Simulation summary

Ba4Na4Se3SF4 [#107] was studied in GGA-PBEsol (remark: doubtful), where its harmonic average of the effective mass of holes over crystal directions equals 0.932 mₑ.

Within GGA-PBEsol, Ba2Sn3O8 [#12] is found to have a harmonic average of the effective mass of holes over crystal directions of 2.100 mₑ, a G_H of 35.86 GPa, a VRH Young's modulus of 96.37 GPa, a Poisson's ratio (Voigt–Reuss–Hill average) of 0.344 and a polycrystalline longitudinal sound velocity of 4.999 km/s.

Within LDA, HfSn2S3Se3 [R3] is found to have a harmonic average of the effective mass of holes over crystal directions of 0.331 mₑ.

Within r²SCAN, LiZrRhSn [#216] (remark: doubtful) is found to have a harmonic average of the effective mass of holes over crystal directions of 0.902 mₑ.

Within r²SCAN, an isolated sheet of BeTlSbCl6 [#143] (layer count 1) is found to have a harmonic average of the effective mass of holes over crystal directions of 2.535 mₑ.

CsRbInBiI6 [#146] was studied in AM05, where its harmonic average of the effective mass of holes over crystal directions equals 0.087 mₑ.

SrMg5P4 [P-3m1] was studied in GGA-PBEsol, where its harmonic average of the effective mass of holes over crystal directions equals 0.304 mₑ, its G_H equals 34.29 GPa, its VRH Young's modulus equals 86.50 GPa, its stiffness matrix element C11 equals 111.0 GPa and its stiffness matrix element C12 equals 48.76 GPa.

Within optB86b-vdW, Pb3SSeTe [#12] is found to have a harmonic average of the effective mass of holes over crystal directions of 0.141 mₑ.

SrZnO2 (strontium zinc oxide) [#166] was studied in EV93, where its harmonic average of the effective mass of holes over crystal directions equals 1.478 mₑ.

Cu4Al2InBS8 [C2] was studied in r²SCAN, where its harmonic average of the effective mass of holes over crystal directions equals 0.936 mₑ, its median photon energy of the optical transitions equals 6.155 eV and its E_mix (ref. Cu2AlBS4 and Cu2AlInS4, both I-4) equals 40.27 meV atom⁻¹.

Cd3ZnS3Se [#8] was studied in GGA-PBEsol, where its harmonic average of the effective mass of holes over crystal directions equals 0.300 mₑ, its G_H equals 19.26 GPa, its VRH Young's modulus equals 52.28 GPa, its Poisson's ratio (Voigt–Reuss–Hill average) equals 0.357 and its polycrystalline longitudinal sound velocity equals 4.172 km/s.

HgGa2Se2 [C2/m] was studied in LDA, where its harmonic average of the effective mass of holes over crystal directions equals 0.217 mₑ.

Within r²SCAN, Cd3MgS3Se [#25] is found to have a harmonic average of the effective mass of holes over crystal directions of 0.447 mₑ.

Be2Zn2CdSSe4 [#44] was studied in LDA, where its harmonic average of the effective mass of holes over crystal directions equals 0.672 mₑ.

Hf2Ti4SiGeO16 [#71] was studied in r²SCAN, where its harmonic average of the effective mass of holes over crystal directions equals 2.050 mₑ, its median photon energy of the optical transitions equals 7.074 eV and its E_mix (ref. HfTi2GeO8 and HfTi2SiO8, both Cmmm) equals 2.089 meV atom⁻¹.

Within r2SCAN+D3(BJ), W3Se5S [#8] is found to have a harmonic average of the effective mass of holes over crystal directions of 0.792 mₑ, a G_H of 37.45 GPa, a VRH Young's modulus of 91.31 GPa, an E_mix (ref. WS2 and WSe2, both R3m) of 1.103 meV atom⁻¹ and a Poisson's ratio (Voigt–Reuss–Hill average) of 0.219.

Cs2GeI4 [#139] was studied in r²SCAN, where its harmonic average of the effective mass of holes over crystal directions equals 0.139 mₑ.

LaBiO2Te [#107] was studied in r²SCAN, where its harmonic average of the effective mass of holes over crystal directions equals 0.604 mₑ.

RaSb2O6 [#12] was studied in r²SCAN (remark: doubtful), where its harmonic average of the effective mass of holes over crystal directions equals 1.936 mₑ.

Within r2SCAN+rVV10, PbGe2Br6 [#12] (remark: doubtful) is found to have a harmonic average of the effective mass of holes over crystal directions of 1.073 mₑ.

Within GGA-PBEsol, SrSc2O4 (strontium scandate) [#63] (remark: doubtful) is found to have a harmonic average of the effective mass of holes over crystal directions of 1.388 mₑ.

KTlI2 [#12] was studied in TPSS, where its harmonic average of the effective mass of holes over crystal directions equals 1.315 mₑ.

Within SCAN+rVV10, Mg2HgZnSe2S2 [#5] is found to have a harmonic average of the effective mass of holes over crystal directions of 0.417 mₑ and an E_mix (ref. Mg2HgZnSe4 and Mg2HgZnS4, both I-42m) of 3.485 meV atom⁻¹.

Within LDA, a sheet of ZrSnS4 [C2/m] (2 layers) is found to have a harmonic average of the effective mass of holes over crystal directions of 0.586 mₑ.

An isolated sheet of GeSbTe [#52] (number of layers: 2) was studied in HSE06+D3(BJ) (remark: doubtful), where its harmonic average of the effective mass of holes over crystal directions equals 0.693 mₑ.

LaBiO2Se [P21/m] was studied in LAK (remark: doubtful), where its harmonic average of the effective mass of holes over crystal directions equals 1.052 mₑ.

Within GGA-PBEsol, LaBiO4 [#15] (remark: doubtful) is found to have a harmonic average of the effective mass of holes over crystal directions of 2.221 mₑ.

Within LDA, PdN2O6 [#14] (remark: doubtful) is found to have a harmonic average of the effective mass of holes over crystal directions of 3.320 mₑ.

AgInTeSe [#7] was studied in r²SCAN, where its harmonic average of the effective mass of holes over crystal directions equals 0.195 mₑ and its E_mix (ref. AgInSe2 and AgInTe2, both Pna21) equals 8.591 meV atom⁻¹.

Within TM, CdMn2Br6 [C2/m] (remark: doubtful) is found to have a harmonic average of the effective mass of holes over crystal directions of 1.892 mₑ.

Within TPSS, RbAlS2 [#15] (remark: doubtful) is found to have a harmonic average of the effective mass of holes over crystal directions of 2.330 mₑ.

Within GGA-PBEsol, Cu4Al2InGaO8 [#12] is found to have a harmonic average of the effective mass of holes over crystal directions of 1.051 mₑ, a G_H of 62.84 GPa, a VRH Young's modulus of 167.2 GPa, a maximum phonon frequency at Γ (simulation cell) of 714.2 1/cm, an E_mix (ref. Cu2AlGaO4 and Cu2AlInO4, both P2/m) of 13.76 meV atom⁻¹ and a Poisson's ratio (Voigt–Reuss–Hill average) of 0.330.